DFT results

magnesium oxide by DFT-HSE06 → computed band-gap energy 6.54 eV [observed: band gap = 7.8 eV (magnesia)]
monoclinic Sn3S13 in Cm by DFT-r2SCAN → theoretical density 3.06 g cm⁻³, formation energy with respect to competing phases 30 meV per atom, cohesion energy 3.26 eV per atom
orthorhombic HfNiSi in Pnma by DFT-r2SCAN → shear elastic modulus 114.9 GPa, Young's modulus E 285 GPa
CsCl-type TlBr in Pm-3m by a fit to the RPA's screening (on r²SCAN's bands) → inverse screening length 1.18 Å⁻¹
orthorhombic SrAlTaO5 in Cmme by DFT-HSE06 → heat of formation -3.02 eV per atom
Ag2FeSiS4 in Pc by DFT-r2SCAN → heat of formation -0.50 eV per atom
triclinic ordered Cs0.5K0.5NbO3 in P-1 by the learned potential PET-MAD, at its own relaxed structure and not DFT's → MLIP-relaxed volume 17.70 Å³ per atom, formation energy from geometry optimization with a machine learning interatomic potential alone -2.722 eV per atom, MLIP hull distance at the MLIP-optimized geometry 34 meV per atom
monoclinic K2Na2Lu3FeO8 in C2/m by r²SCAN+U → mean atomic volume 13.6 Å³ per atom